Calculated properties

Ta2Si (I4/mcm), 0.2 at.% excess Ta by RPBE + dilute-defect thermodynamics (remark: the same calculation in r2SCAN missed its lab check on diffusion in compounds; a lower path may exist) => effective activation energy at 300 °C of diffusion by the Si vacancy, formation plus migration (in the basal plane) 6.90 eV, effective activation energy at 300 °C of diffusion by the Si antisite-vacancy pair, formation plus migration (in the basal plane) 11.60 eV, effective activation energy at 300 °C of diffusion by the Ta antisite-vacancy pair, formation plus migration (in the basal plane) 5.92 eV, effective activation energy at 300 °C of diffusion by the Si interstitial, formation plus migration (in the basal plane) 8.98 eV
HfSi2 (Cmcm), 0.2 at.% excess Si by PBEsol + dilute-defect thermodynamics (remark: the same calculation in r2SCAN missed its lab check on diffusion in compounds) => effective activation energy at 300 °C of diffusion by the Si vacancy, formation plus migration (along b) 2.99 eV, effective activation energy at 300 °C of diffusion by the Hf antisite-vacancy pair, formation plus migration (along b) 7.65 eV, effective activation energy at 300 °C of diffusion by the Si interstitial, formation plus migration (along b) 4.42 eV
rhodium silicide (Pnma), 0.2 atomic percent excess rhodium by r²SCAN + dilute-defect thermodynamics (remark: this method missed its lab check on diffusion in compounds) => effective activation energy at 300 °C of diffusion by the Si vacancy, formation plus migration (along c) 2.22 eV, effective activation energy at 300 °C of diffusion by the Si interstitial, formation plus migration (along c) 5.02 eV
lanthanum disilicide (I4_1/amd), 0.2 atomic percent excess silicon by PBEsol + dilute-defect thermodynamics (remark: the same calculation in r2SCAN missed its lab check on diffusion in compounds) => effective activation energy at 300 °C of diffusion by the Si vacancy, formation plus migration (in the basal plane) 1.73 eV, effective activation energy at 300 °C of diffusion by the La antisite-vacancy pair, formation plus migration (in the basal plane) 8.77 eV
lutetium monosilicide (Cmcm), 0.2 atomic percent excess silicon by PBEsol + dilute-defect thermodynamics (remark: the same calculation in r2SCAN missed its lab check on diffusion in compounds; a lower path may exist) => effective activation energy at 300 °C of diffusion by the Si vacancy, formation plus migration (along b) 7.89 eV, effective activation energy at 300 °C of diffusion by the Lu antisite-vacancy pair, formation plus migration (along b) 13.10 eV, effective activation energy at 300 °C of diffusion by the Si antisite-vacancy pair, formation plus migration (along b) 2.75 eV, effective activation energy at 300 °C of diffusion by the divacancy, formation plus migration (along b) 5.78 eV
titanium disilicide (Fddd), 0.2 at.% excess Si, axis setting a < b < c by RPBE + dilute-defect thermodynamics (remark: the same calculation in r2SCAN missed its lab check on diffusion in compounds) => effective activation energy at 300 °C of diffusion by the Si vacancy, formation plus migration (along c) 3.94 eV, effective activation energy at 300 °C of diffusion by the Ti vacancy, formation plus migration (along c) 4.00 eV, effective activation energy at 300 °C of diffusion by the Si interstitial, formation plus migration (along c) 1.70 eV, effective activation energy at 300 °C of diffusion by the Ti interstitial, formation plus migration (along c) 6.53 eV
nickel monosilicide (Pnma), 0.2 atomic percent excess nickel by r²SCAN + dilute-defect thermodynamics (remark: this method missed its lab check on diffusion in compounds) => effective activation energy at 300 °C of diffusion by the Si vacancy, formation plus migration (along c) 2.04 eV, effective activation energy at 300 °C of diffusion by the Ni interstitial, formation plus migration (along c) 2.51 eV, effective activation energy at 300 °C of diffusion by the Si interstitial, formation plus migration (along c) 4.93 eV
zirconium monosilicide (Cmcm), 0.2 atomic percent excess zirconium by RPBE + dilute-defect thermodynamics (remark: the same calculation in r2SCAN missed its lab check on diffusion in compounds; a lower path may exist) => effective activation energy at 300 °C of diffusion by the Si vacancy, formation plus migration (along b) 5.05 eV, effective activation energy at 300 °C of diffusion by the Zr vacancy, formation plus migration (along b) 8.40 eV, effective activation energy at 300 °C of diffusion by the Si antisite-vacancy pair, formation plus migration (along b) 13.31 eV, effective activation energy at 300 °C of diffusion by the Zr antisite-vacancy pair, formation plus migration (along b) 4.14 eV, effective activation energy at 300 °C of diffusion by the divacancy, formation plus migration (along b) 6.35 eV, effective activation energy at 300 °C of diffusion by the Si interstitial, formation plus migration (along b) 8.65 eV
calcium monosilicide (Cmcm), 0.2 atomic percent excess silicon by RPBE + dilute-defect thermodynamics (remark: the same calculation in r2SCAN missed its lab check on diffusion in compounds; a lower path may exist) => effective activation energy at 300 °C of diffusion by the Si vacancy, formation plus migration (along b) 5.41 eV, effective activation energy at 300 °C of diffusion by the Ca antisite-vacancy pair, formation plus migration (along b) 9.07 eV, effective activation energy at 300 °C of diffusion by the Si antisite-vacancy pair, formation plus migration (along b) 0.90 eV, effective activation energy at 300 °C of diffusion by the divacancy, formation plus migration (along b) 4.19 eV, effective activation energy at 300 °C of diffusion by the Ca interstitial, formation plus migration (along b) 6.02 eV, effective activation energy at 300 °C of diffusion by the Si interstitial, formation plus migration (along b) 1.89 eV
dizirconium silicide (I4/mcm), 0.2 atomic percent excess silicon by PBEsol + dilute-defect thermodynamics (remark: the same calculation in r2SCAN missed its lab check on diffusion in compounds; a lower path may exist) => effective activation energy at 300 °C of diffusion by the Si vacancy, formation plus migration (in the basal plane) 9.76 eV, effective activation energy at 300 °C of diffusion by the Si antisite-vacancy pair, formation plus migration (in the basal plane) 4.55 eV, effective activation energy at 300 °C of diffusion by the Zr antisite-vacancy pair, formation plus migration (in the basal plane) 14.20 eV, effective activation energy at 300 °C of diffusion by the divacancy, formation plus migration (in the basal plane) 7.96 eV, effective activation energy at 300 °C of diffusion by the Si interstitial, formation plus migration (in the basal plane) 3.66 eV, effective activation energy at 300 °C of diffusion by the Zr interstitial, formation plus migration (in the basal plane) 6.97 eV
dinickel silicide (Pnma), 0.2 atomic percent excess nickel by r²SCAN + dilute-defect thermodynamics (remark: this method missed its lab check on diffusion in compounds; a lower path may exist) => effective activation energy at 300 °C of diffusion by the Si vacancy, formation plus migration (along c) 2.84 eV, effective activation energy at 300 °C of diffusion by the Ni antisite-vacancy pair, formation plus migration (along c) 2.82 eV, effective activation energy at 300 °C of diffusion by the divacancy, formation plus migration (along c) 2.54 eV
zirconium disilicide (Cmcm), 0.2 atomic percent excess zirconium by r²SCAN + dilute-defect thermodynamics (remark: this method missed its lab check on diffusion in compounds) => effective activation energy at 300 °C of diffusion by the Si vacancy, formation plus migration (along a) 1.37 eV, effective activation energy at 300 °C of diffusion by the Si interstitial, formation plus migration (along a) 4.84 eV
vanadium disilicide (P6_222), 0.2 atomic percent excess silicon by RPBE + dilute-defect thermodynamics (remark: the same calculation in r2SCAN missed its lab check on diffusion in compounds) => effective activation energy at 300 °C of diffusion by the Si vacancy, formation plus migration (along c) 3.57 eV, effective activation energy at 300 °C of diffusion by the Si interstitial, formation plus migration (along c) 4.12 eV, effective activation energy at 300 °C of diffusion by the V interstitial, formation plus migration (along c) 8.39 eV
pentatungsten trisilicide (I4/mcm), 0.2 atomic percent excess silicon by PBEsol + dilute-defect thermodynamics (remark: the same calculation in r2SCAN missed its lab check on diffusion in compounds) => effective activation energy at 300 °C of diffusion by the Si vacancy, formation plus migration (along c) 2.98 eV, effective activation energy at 300 °C of diffusion by the W vacancy, formation plus migration (along c) 2.81 eV, effective activation energy at 300 °C of diffusion by the Si interstitial, formation plus migration (along c) 4.34 eV
palladium monosilicide (Pnma), 0.2 atomic percent excess silicon by PBEsol + dilute-defect thermodynamics (remark: the same calculation in r2SCAN missed its lab check on diffusion in compounds) => effective activation energy at 300 °C of diffusion by the Si vacancy, formation plus migration (along a) 3.03 eV, effective activation energy at 300 °C of diffusion by the Pd interstitial, formation plus migration (along a) 4.46 eV
diplatinum silicide (I4/mmm), 0.2 atomic percent excess platinum by r²SCAN + dilute-defect thermodynamics (remark: this method missed its lab check on diffusion in compounds; a lower path may exist) => effective activation energy at 300 °C of diffusion by the Si vacancy, formation plus migration (along c) 3.95 eV, effective activation energy at 300 °C of diffusion by the Pt antisite-vacancy pair, formation plus migration (along c) 3.95 eV, effective activation energy at 300 °C of diffusion by the Si antisite-vacancy pair, formation plus migration (along c) 7.08 eV, effective activation energy at 300 °C of diffusion by the divacancy, formation plus migration (along c) 3.13 eV, effective activation energy at 300 °C of diffusion by the Si interstitial, formation plus migration (along c) 5.77 eV
hafnium monosilicide (Pnma), 0.2 atomic percent excess silicon by PBEsol + dilute-defect thermodynamics (remark: the same calculation in r2SCAN missed its lab check on diffusion in compounds) => effective activation energy at 300 °C of diffusion by the Si vacancy, formation plus migration (along c) 7.38 eV, effective activation energy at 300 °C of diffusion by the Hf antisite-vacancy pair, formation plus migration (along c) 14.15 eV, effective activation energy at 300 °C of diffusion by the Si interstitial, formation plus migration (along c) 4.73 eV